BaNiCo<sub>3</sub>O<sub>8</sub> [R-3m]; r²SCAN+U; ab-plane effective electron mass: 0.83 mₑ